Computed values

At the HSE06-D3(BJ)//r²SCAN+rVV10 level, the etch step (*O)2Si(OH)2 + HF(g) + HF(g) → (*O)2SiF(OH) + HF(g) + H2O(g) (HF replacing OH, with a second HF as the proton's relay) on a-SiO2, surface OH number density = 4.1 per nm² (at a site where one Si atom starts bonded to O at 1.60, O at 1.63, O at 1.64, O at 1.64 Å, 1.45 nm² cell) (remark: r2SCAN+rVV10 missed its lab check on barriers; a higher saddle may lie on the way; one patch of a glass that a learned potential made; one site of one small amorphous model; the surface is metastable, as it has a lower form) shows an intrinsic barrier from the adsorbed state of 0.90 eV, a transition state energy with respect to the separated reactants of -0.32 eV, a barrier for the reverse step, starting from the adsorbed products of 0.62 eV and an effective activation energy E_a,eff (largest uphill climb from any state to a later one, desorption included) of 1.11 eV.
According to PBEsol ΔSCF on r²SCAN+rVV10 geometries, a C atom (in C2H5; bonded to 3 H and C) of reacted GaEt3 (split into C4H10ClGa (with Cl from the slab, on Cl) and C2H5 (on Ge)) on Si0.5Ge0.5(100)-(2×1), with one Cl on each dimer atom (coverage 0.82 per nm²) (remark: its lab check passed, but had no case like this; one random arrangement of the alloy; other products may be lower) has an E_B(C 1s) (adsorbate-free surface E_vac = 0, calibrated to one experimental line) of 289.70 eV.
At the ωB97M-V/SMD//B3LYP-D4 level, the aqueous cleavage of the Si-Ge bond of Si(OH)2-Ge on an edge of a ten-atom cage cut from silicon and capped with H, as on a (100) face, with Si elsewhere (a cluster model of SiGe) by water (3 further explicit waters, in pure water, associative path) (remark: this method missed its lab check; ωB97M-V's barriers for Ge and SiGe are far above those from measured etch rates) shows an in vacuo electronic energy contribution to the free energy of activation at 25 °C of 3.4 kJ mol⁻¹, a continuum solvation component of the Gibbs free energy barrier at 25 °C of -7.6 kJ mol⁻¹, a zero-point correction to the Gibbs free energy barrier at 25 °C of 7.7 kJ mol⁻¹, a finite-temperature enthalpy correction to the Gibbs free energy barrier (without ZPVE) at 25 °C of 1.5 kJ mol⁻¹ and a −TΔ‡S (25 °C) of 43.7 kJ mol⁻¹.
According to optB88-vdW//rev-vdW-DF2, the dissociation of adsorbed CH3C(CH3)OH into adsorbed CH3C(CH2)OH and H on W(110) (remark: not checked against measurements) has a surface reaction energy ΔE, each adsorbate in its own cell of -0.77 eV.
According to r²SCAN on HSE06 geometries, the N(i)–B(Al) center in w-AlN (charge 0, spin 1/2, about Cs symmetry, nucleus: Al with 5 N at 1.86 to 2.28 Å, 2.28 Å from the atom with the most spin, mean of 2 alike) (remark: the isotropic part lacks core polarization) has an isotropic hyperfine parameter a for ²⁷Al of 23.9 MHz and an axial part b of the aluminum-27 hyperfine interaction (A∥ = A_iso + 2b) of 2.81 MHz.
According to r2SCAN meta-GGA, the Ti(Hf)–Si(Hf) center in monoclinic HfO2 in No. 14 (in its lowest form at each charge) (remark: the spin is unsure; not checked against measurements) has a relaxation volume in charge state -2 with the Fermi level at the valence band maximum of 4.7 Å^3, a relaxation volume in charge state -2 with the Fermi level at the conduction band minimum of 2.9 Å^3, a formation energy shift per percent of tensile biaxial (001) strain, q = -2, at E_F = E_V of -28 meV/% and a strain sensitivity of the charged-state formation energy at the VBM, q = -2, uniaxial tensile stress along [100], signed per unit tensile strain of -122 meV/%.
At the RPBE ΔSCF on r²SCAN+rVV10 geometries level, a Si atom (bonded to 3 H, and to Ir of the surface) of intact adsorbed SiH3 on bare Ir(111) (coverage 0.98 per nm²) (remark: its lab check passed, but had no case like this; at best metastable, as a reacted form is lower) shows a Si 2p3/2 binding energy (referenced to the Fermi level, calibrated to one measured line) of 98.90 eV.
According to r2SCAN meta-GGA, V_OH defect (one H inside an O vacancy) in amorphous SnO2 (remark: a learned potential made the glass; not checked against measurements; in r2SCAN it would probably ionise first at some sites) has a standard deviation over sites of the lowest single-hop barrier, charge +1, from H on metal to a hydroxyl of 0.45 eV and a site-to-site variation (standard deviation) of the lowest single-step migration energy, H moving among metals at charge +1 of 0.80 eV.
According to HSE06 hybrid DFT, the V(P)–N(P) center in cubic GaP (charge 0, spin 1/2, about C1 symmetry, nucleus: N with 4 Ga at 2.03 to 2.06 Å, part of the defect, 2.06 Å from the atom with the most spin) (remark: this charge is never the stable one) has a ¹⁴N principal hyperfine coupling constant (smallest in magnitude) of 34.2 MHz, a ¹⁴N HFC principal value A_ii (second largest in magnitude) of 34.4 MHz, a principal ¹⁴N hyperfine coupling constant of largest magnitude of 43.7 MHz and a core-polarization contribution to the ¹⁴N isotropic hyperfine coupling constant of -2.65 MHz.
At the optB88-vdW//rev-vdW-DF2 level, the reaction Ir(cyclo[CCHCHCHCH])* → Ir* + cyclo[CCHCHCHCH]* on Si-terminated IrSi(011) (axes b < a < c) precovered with 15.3 Si per nm² (1.57 nm² cell) (remark: the same calculation in rev-vdW-DF2 missed its lab check on clean surfaces' barriers; an adsorbed state may be short-lived; the saddle has no imaginary mode on a rigid slab; the layer is metastable) shows an activation energy from the adsorbed reactant of 1.07 eV.
According to DD-RSH-CAM, the point defect Sb(Mg) in ordered Mg0.5Zn0.5Se in No. 115 (an ordered alloy) has a zero-phonon line for hole capture in charge state 0 of 2.50 eV, a relaxation energy for hole capture in charge state 0 of 0.77 eV, an average phonon energy for hole capture in charge state 0 of 16 meV, a Huang–Rhys factor S (lower bound, hole capture, q = 0) of 47.3, a classical barrier ΔE_b for non-radiative hole capture in the 0 charge state of 0.97 eV and a vertical emission energy for radiative hole capture by the 0 state of 1.73 eV.
According to a mean-field microkinetic model on RPBE//rev-vdW-DF2 (worse than guessing on published processes), thermal ALD of Ti5Si3 on Si/Ti-terminated Ti5Si3(0001) from Ti(CH3)Cl3, then SiH3N(CH3)2 (doses: 10 Pa for 2 s then 100 Pa for 10 s, with 5 s purges) (remark: this model missed its lab check; growth from the precursor alone may be false; the model has no sink for the precursor's carbon, so any that stays limits growth; saturation is unsure, as dense layers rebuild the surface; no growth of Ti5Si3, with solid SiC favoured; that may be false, as this functional puts deposition too far uphill; the precursor alone deposits more if its residues can form a compound) has a net number of Si atoms deposited per unit area per cycle at 300 °C of 0.00 atoms/nm² and a net number of Ti atoms deposited per unit area per cycle at 300 °C of 0.00 atoms/nm².